DFT results

Crystal	System	Method	Remark	Result
AlF<sub>3</sub>* → AlF<sub>2</sub>* + F* on Al/Co-terminated CoAl(110)	-	harmonic transition-state theory on RPBE//rev-vdW-DF2	-	log10(k<sub>1</sub>/s⁻¹), forward step, T = 200 °C 5.8; log10(k<sub>1</sub>/s⁻¹), forward step, T = 300 °C 7.1; log10(k<sub>1</sub>/s⁻¹), forward step, T = 400 °C 8.0; log10 of the backward rate constant in site⁻¹ s⁻¹ at 300 °C and unit coverages 11.4; log10 of the fraction of gas-phase collisions with the surface that lead to reaction at 300 °C -0.1
the reaction AlCpI2* → AlI2* + (Cp)* on Al/Rh-terminated RhAl(110)	-	harmonic transition-state theory on optB88-vdW//rev-vdW-DF2	the same calculation in rev-vdW-DF2 missed its lab check on barriers; close to its periodic image, so may depend on the cell's size; the barrier may be far too high, as the path may not begin at the reactant's lowest pose; only an estimate, as no saddle converged	log10(k<sub>1</sub>/s⁻¹), forward step, T = 200 °C 2.9; log10(k<sub>1</sub>/s⁻¹), forward step, T = 300 °C 5.0; log10(k<sub>1</sub>/s⁻¹), forward step, T = 400 °C 6.4; log10 of the fraction of gas-phase collisions with the surface that lead to reaction at 300 °C 0.0
reaction Al(Me-amd)(C2H5)* → Al(Me-amd)* + C2H5* on Al-terminated RuAl(100)	Me-amd: N,N'-dimethylacetamidinate	harmonic transition-state theory on rev-vdW-DF2	this method missed its lab check on barriers	log10(k<sub>1</sub>/s⁻¹), forward step, T = 200 °C 1.7; log10(k<sub>1</sub>/s⁻¹), forward step, T = 300 °C 3.8; log10(k<sub>1</sub>/s⁻¹), forward step, T = 400 °C 5.3; log10 of the backward rate constant in site⁻¹ s⁻¹ at 300 °C and unit coverages 5.8
the reaction CH3OH* → CH3* + OH* on Rh(111) precovered with 6.0 CO per nm²	1.01 nm² cell	harmonic transition-state theory on optB88-vdW//rev-vdW-DF2	the same calculation in rev-vdW-DF2 missed its lab check on clean surfaces' barriers	log10(k<sub>1</sub>/s⁻¹), forward step, T = 200 °C -4.0; log10(k<sub>1</sub>/s⁻¹), forward step, T = 300 °C -1.1; log10(k<sub>1</sub>/s⁻¹), forward step, T = 400 °C 0.9; log10 of the backward rate constant in site⁻¹ s⁻¹ at 300 °C and unit coverages -0.5; base-10 logarithm of the reaction probability per incident gas molecule at 300 °C, if not blocked by the layer -8.5
the reaction Ru(chd)(CO)3* → Ru(cyclo[CH2CHCHCHCHCH])(CO)3* + H* on Ru(0001)	chd: 1,3-cyclohexadiene	harmonic transition-state theory on r2SCAN+rVV10//rev-vdW-DF2	the same calculation in rev-vdW-DF2 missed its lab check on barriers	log10(k<sub>1</sub>/s⁻¹), forward step, T = 200 °C 10.5; log10(k<sub>1</sub>/s⁻¹), forward step, T = 300 °C 11.1; log10(k<sub>1</sub>/s⁻¹), forward step, T = 400 °C 11.6; log10 of the backward rate constant in site⁻¹ s⁻¹ at 300 °C and unit coverages 4.9; log10 of the fraction of gas-phase collisions with the surface that lead to reaction at 300 °C 0.0
elementary step Ti(HN(CH<sub>3</sub>)<sub>2</sub>)(NH<sub>2</sub>)* → Ti(NH<sub>2</sub>)* + HN(CH<sub>3</sub>)<sub>2</sub>* over N–Ti-terminated TiN(100)	-	harmonic transition-state theory on RPBE//rev-vdW-DF2	-	log10(k<sub>1</sub>/s⁻¹), forward step, T = 200 °C 2.3; log10(k<sub>1</sub>/s⁻¹), forward step, T = 300 °C 4.1; log10(k<sub>1</sub>/s⁻¹), forward step, T = 400 °C 5.3; log10 of the backward rate constant in site⁻¹ s⁻¹ at 300 °C and unit coverages 9.3
the reaction CH* → C* + H* on Ru/Si-terminated CsCl-type RuSi(110)	-	harmonic transition-state theory on RPBE//rev-vdW-DF2	the surface itself rearranges	log10(k<sub>1</sub>/s⁻¹), forward step, T = 200 °C 1.8; log10(k<sub>1</sub>/s⁻¹), forward step, T = 300 °C 3.8; log10(k<sub>1</sub>/s⁻¹), forward step, T = 400 °C 5.2; log10 of the backward rate constant in site⁻¹ s⁻¹ at 300 °C and unit coverages 8.0
CH<sub>3</sub>* + O* -> CH<sub>2</sub>* + OH* on Mo (110)	-	harmonic transition-state theory on RPBE//rev-vdW-DF2	-	log10 of the forward rate constant in site⁻¹ s⁻¹ at 200 °C and unit coverages -1.2; log10 of the forward rate constant in site⁻¹ s⁻¹ at 300 °C and unit coverages 1.3; log10 of the forward rate constant in site⁻¹ s⁻¹ at 400 °C and unit coverages 3.1; log10 of the backward rate constant in site⁻¹ s⁻¹ at 300 °C and unit coverages 8.2
reaction Al(CH3)3* → Al(CH3)2* + CH3* on Al/Ni-terminated NiAl(110) precovered with 1.2 iPr-amd per nm²	1.64 nm² cell, iPr-amd: N,N'-diisopropylacetamidinate	harmonic transition-state theory on rev-vdW-DF2	this method missed its lab check on clean surfaces' barriers; the saddle has no imaginary mode on a rigid slab; may be too fast, as any rise to the separated fragments isn't counted	log10(k<sub>1</sub>/s⁻¹), forward step, T = 200 °C 11.7; log10(k<sub>1</sub>/s⁻¹), forward step, T = 300 °C 11.9; log10(k<sub>1</sub>/s⁻¹), forward step, T = 400 °C 12.1; base-10 logarithm of the reaction probability per incident gas molecule at 300 °C, if not blocked by the layer -2.4
surface reaction CH<sub>2</sub>CHCH(CH<sub>2</sub>)O_ads → CH<sub>2</sub>CH(O)CHCH_ads + H_ads on single-crystal Ir(111)	-	harmonic transition-state theory on rev-vdW-DF2	this method missed its lab check on barriers	log10(k<sub>1</sub>/s⁻¹), forward step, T = 200 °C 8.4; log10(k<sub>1</sub>/s⁻¹), forward step, T = 300 °C 9.2; log10(k<sub>1</sub>/s⁻¹), forward step, T = 400 °C 9.8; log10 of the backward rate constant in site⁻¹ s⁻¹ at 300 °C and unit coverages 8.4
cleavage of chlorine from surface-bound AlClI<sub>2</sub>, with AlI<sub>2</sub> and Cl both staying adsorbed, on Al<sub>3</sub>Ta(110) terminated by aluminum	-	harmonic transition-state theory on optB88-vdW//rev-vdW-DF2	the same calculation in rev-vdW-DF2 missed its lab check on barriers; no saddle was found on the path	log10(k<sub>1</sub>/s⁻¹), forward step, T = 200 °C 9.2; log10(k<sub>1</sub>/s⁻¹), forward step, T = 300 °C 10.0; log10(k<sub>1</sub>/s⁻¹), forward step, T = 400 °C 10.6; log10 of the backward rate constant in site⁻¹ s⁻¹ at 300 °C and unit coverages 13.1; log10 of the fraction of gas-phase collisions with the surface that lead to reaction at 300 °C 0.0
the reaction Ir(CO)3* → Ir(CO)2* + CO* on Al/Ir-terminated IrAl(110)	-	harmonic transition-state theory on optB88-vdW//rev-vdW-DF2	the same calculation in rev-vdW-DF2 missed its lab check on barriers	log10(k<sub>1</sub>/s⁻¹), forward step, T = 200 °C 11.5; log10(k<sub>1</sub>/s⁻¹), forward step, T = 300 °C 11.7; log10(k<sub>1</sub>/s⁻¹), forward step, T = 400 °C 11.9; log10 of the backward rate constant in site⁻¹ s⁻¹ at 300 °C and unit coverages 6.1
the reaction TiF2* → TiF* + F* on Si/Ti-terminated C54-TiSi2(131) (axes a < b < c)	-	harmonic transition-state theory on RPBE//rev-vdW-DF2	the saddle has no imaginary mode on a rigid slab; the surface itself rearranges	log10(k<sub>1</sub>/s⁻¹), forward step, T = 200 °C -0.1; log10(k<sub>1</sub>/s⁻¹), forward step, T = 300 °C 2.1; log10(k<sub>1</sub>/s⁻¹), forward step, T = 400 °C 3.7; log10 of the backward rate constant in site⁻¹ s⁻¹ at 300 °C and unit coverages 9.1
NiSi(111), Ni/Si-terminated: cyclo[C(CH<sub>2</sub>CH<sub>3</sub>)(SiI<sub>3</sub>)CHCHCHCH]* → cyclo[C(CH<sub>2</sub>CH<sub>3</sub>)(SiI<sub>2</sub>)CHCHCHCH]* + I*	-	harmonic transition-state theory on r2SCAN+rVV10//rev-vdW-DF2	the same calculation in rev-vdW-DF2 missed its lab check on barriers; the barrier may be too low, as DFT didn't follow the whole path	log10(k<sub>1</sub>/s⁻¹), forward step, T = 200 °C 5.7; log10(k<sub>1</sub>/s⁻¹), forward step, T = 300 °C 7.1; log10(k<sub>1</sub>/s⁻¹), forward step, T = 400 °C 8.1; log10 of the backward rate constant in site⁻¹ s⁻¹ at 300 °C and unit coverages -10.0; log10 of the fraction of gas-phase collisions with the surface that lead to reaction at 300 °C 0.0
surface reaction Al(N(CH<sub>3</sub>)<sub>2</sub>)3Br(ads) → Al(N(CH<sub>3</sub>)<sub>2</sub>)3(ads) + Br(ads) on aluminum-terminated γ-TiAl(110)	-	harmonic transition-state theory on r2SCAN+rVV10//rev-vdW-DF2	the same calculation in rev-vdW-DF2 missed its lab check on barriers; the slab's lower magnetic state isn't used	log10(k<sub>1</sub>/s⁻¹), forward step, T = 200 °C 3.6; log10(k<sub>1</sub>/s⁻¹), forward step, T = 300 °C 5.4; log10(k<sub>1</sub>/s⁻¹), forward step, T = 400 °C 6.7; log10 of the backward rate constant in site⁻¹ s⁻¹ at 300 °C and unit coverages 3.8
the reaction CH* → C* + H* on Cu(111)	-	harmonic transition-state theory on r2SCAN+rVV10//rev-vdW-DF2	the same calculation in rev-vdW-DF2 missed its lab check on barriers	log10(k<sub>1</sub>/s⁻¹), forward step, T = 200 °C -5.0; log10(k<sub>1</sub>/s⁻¹), forward step, T = 300 °C -1.9; log10(k<sub>1</sub>/s⁻¹), forward step, T = 400 °C 0.4; log10 of the backward rate constant in site⁻¹ s⁻¹ at 300 °C and unit coverages 7.5